Calculated properties

When CsAuS [Pnma] is calculated with HSEsol, the calculated energy band gap is 2.8 eV.
We ran DFT-r2SCAN on PdAu2Bi3 [R3m, #160] and found that its calculated energy band gap is 0.0 eV.
When Ge2RuI6 [R-3, #148] is calculated with DFT-HSE06, the calculated energy band gap is 2.0 eV.
We ran DD-RSH-CAM with spin-orbit coupling on Sr2AsI [R-3m, #166] and found that its calculated energy band gap is 2.6 eV.